{"formula": "Mo3Fe3Sn2", "sg": "Amm2, #38", "case": "+2.4% uniaxial strain along [001]", "xc": "DFT (PBE)", "density of electronic states g(E) within roughly 0.2 eV on either side of the Fermi level [states/eV per atom]": 0.609, "DOS spin polarization near EF [%]": 5.79, "largest local magnetic moment (spin contribution) [μ_B]": 2.476}
{"formula": "La6AlSn", "sg": "P4/mmm, #123", "xc": "DFT (PBE)", "density of electronic states g(E) within roughly 0.2 eV on either side of the Fermi level [states/eV per atom]": 1.415, "G_VRH [GPa]": 23.02, "Young's modulus E in the Hill approximation [GPa]": 58.56, "single-crystal elastic constant C11 [GPa]": 63.16, "single-crystal elastic constant C12 [GPa]": 32.43, "single-crystal elastic constant C13 [GPa]": 32.65}
{"formula": "ZrRu2N3", "sg": "I4/mmm, #139", "case": "on the lattice of ZrNb2N3", "xc": "optB88-vdW", "density of electronic states g(E) within roughly 0.2 eV on either side of the Fermi level [states/eV per atom]": 0.632, "DOS spin polarization near EF [%]": -25.39, "largest local magnetic moment (spin contribution) [μ_B]": 0.569}
{"formula": "Ga2PSb", "sg": "P4/mmm", "xc": "DFT (PBEsol)", "density of electronic states g(E) within roughly 0.2 eV on either side of the Fermi level [states/eV per atom]": 0.531}
{"formula": "Mg4VN4", "sg": "P-43m", "case": "+2.4% biaxial strain in the (001) plane", "xc": "DFT (PBE)", "density of electronic states g(E) within roughly 0.2 eV on either side of the Fermi level [states/eV per atom]": 0.327, "DOS spin polarization near EF [%]": 99.97, "largest local magnetic moment (spin contribution) [μ_B]": 0.850}
{"formula": "WMn3Zn4", "sg": "P4/mmm, #123", "xc": "DFT (PBE)", "density of electronic states g(E) within roughly 0.2 eV on either side of the Fermi level [states/eV per atom]": 0.541, "DOS spin polarization near EF [%]": -11.47, "largest local magnetic moment (spin contribution) [μ_B]": 3.083}
{"formula": "rock-salt yttrium antimonide", "sg": "Fm-3m, #225", "xc": "DFT (PBE)", "density of electronic states g(E) within roughly 0.2 eV on either side of the Fermi level [states/eV per atom]": 0.144, "G_VRH [GPa]": 35.14, "Young's modulus E in the Hill approximation [GPa]": 88.21, "single-crystal elastic constant C11 [GPa]": 144.6, "single-crystal elastic constant C12 [GPa]": 17.71, "single-crystal elastic constant C44 [GPa]": 23.14}
{"formula": "NbPtTe4", "sg": "P2/m, #10", "xc": "r2SCAN+rVV10", "density of electronic states g(E) within roughly 0.2 eV on either side of the Fermi level [states/eV per atom]": 0.602}
{"formula": "NiFe2Co", "sg": "I4/mmm", "xc": "DFT (PBE)", "density of electronic states g(E) within roughly 0.2 eV on either side of the Fermi level [states/eV per atom]": 0.975, "average Fermi velocity [10⁵ m/s]": 2.994, "DOS spin polarization near EF [%]": -52.92, "largest local magnetic moment (spin contribution) [μ_B]": 2.586}
{"formula": "Co4Al3Si", "sg": "R3, #146", "case": "+1.6% biaxial strain in the (0001) plane", "xc": "DFT (LDA)", "density of electronic states g(E) within roughly 0.2 eV on either side of the Fermi level [states/eV per atom]": 0.862, "DOS spin polarization near EF [%]": -16.94, "largest local magnetic moment (spin contribution) [μ_B]": 0.512}
{"formula": "orthorhombic platinum monogermanide", "case": "+2.25% biaxial strain in the (001) plane", "xc": "DFT (PBE)", "density of electronic states g(E) within roughly 0.2 eV on either side of the Fermi level [states/eV per atom]": 0.244}
{"formula": "Zr4C3N", "sg": "R-3m", "xc": "WC", "density of electronic states g(E) within roughly 0.2 eV on either side of the Fermi level [states/eV per atom]": 0.168}
{"formula": "Pt2Pd3RuSi3", "sg": "Pm, #6", "case": "-2.25% uniaxial strain along [100]", "xc": "vdW-DF", "density of electronic states g(E) within roughly 0.2 eV on either side of the Fermi level [states/eV per atom]": 0.394}
{"formula": "ZrMoN2", "sg": "P-6m2, #187", "xc": "DFT (r2SCAN)", "density of electronic states g(E) within roughly 0.2 eV on either side of the Fermi level [states/eV per atom]": 0.208, "average Fermi velocity [10⁵ m/s]": 2.538}
{"formula": "Sr2TaSnO6", "sg": "Fm-3m, #225", "xc": "DFT (PBE)", "density of electronic states g(E) within roughly 0.2 eV on either side of the Fermi level [states/eV per atom]": 0.200}
{"formula": "L12 Fe3Pt", "sg": "Pm-3m, #221", "case": "+2.4% biaxial strain in the (001) plane, other dimensions held", "measured": "unstrained Fe3Pt (ordered fcc, Pm-3m): ordered moment = 2.7 μB (for Fe)", "xc": "DFT (PBE)", "density of electronic states g(E) within roughly 0.2 eV on either side of the Fermi level [states/eV per atom]": 1.110, "average Fermi velocity [10⁵ m/s]": 3.088, "DOS spin polarization near EF [%]": -62.53, "largest local magnetic moment (spin contribution) [μ_B]": 2.787}
{"formula": "CaMoO2S", "sg": "P4/mmm, #123", "xc": "DFT (PBE)", "density of electronic states g(E) within roughly 0.2 eV on either side of the Fermi level [states/eV per atom]": 0.466}
{"formula": "Hg5STe4", "sg": "R3m, #160", "xc": "LAK", "density of electronic states g(E) within roughly 0.2 eV on either side of the Fermi level [states/eV per atom]": 0.047}
{"formula": "palladium", "case": "at 4.5 GPa", "measured": "Pd (Fm-3m) at ambient pressure: melting point = 1552 °C (99.99% purity)", "xc": "DFT (r2SCAN)", "density of electronic states g(E) within roughly 0.2 eV on either side of the Fermi level [states/eV per atom]": 2.022, "average Fermi velocity [10⁵ m/s]": 3.003, "melting temperature Tm [K]": 1791}
{"formula": "PdAu2Ag2Sb", "sg": "P-4m2, #115", "case": "+1.5% shear strain between [110] and [001]", "xc": "DFT (LDA)", "density of electronic states g(E) within roughly 0.2 eV on either side of the Fermi level [states/eV per atom]": 0.417, "strain energy Es [meV per atom]": 0.306, "τ_shear [GPa]": 0.356}
{"formula": "Sb3InO4Te2", "sg": "Amm2, #38", "case": "at 8 GPa", "xc": "LAK", "density of electronic states g(E) within roughly 0.2 eV on either side of the Fermi level [states/eV per atom]": 0.066}
{"formula": "Cu2PbPAs", "sg": "P4mm, #99", "xc": "rSCAN", "density of electronic states g(E) within roughly 0.2 eV on either side of the Fermi level [states/eV per atom]": 0.354}
{"formula": "AgPt3Au2", "sg": "C2, #5", "case": "-0.8% biaxial strain in the (001) plane", "xc": "optB88-vdW", "density of electronic states g(E) within roughly 0.2 eV on either side of the Fermi level [states/eV per atom]": 0.676}
{"formula": "Sr2HfNbO6", "sg": "P4/mmm", "case": "+2.25% uniaxial strain along [110], other dimensions held", "xc": "DFT (PBE)", "density of electronic states g(E) within roughly 0.2 eV on either side of the Fermi level [states/eV per atom]": 0.280, "strain energy Es [meV per atom]": 6.847, "longitudinal stress in uniaxial tension (+) or compression (−) [GPa]": 6.534}